Crystal; Symmetry; Case; Functional; Bandgap computed using the RPBE functional [eV]
Hf2GeSi3; Pmmn, orthorhombic; compare: mixture; RPBE; 0.00
Ta4Ag3Al4C2; P-3m1, trigonal; compare: mixture; RPBE; 0.00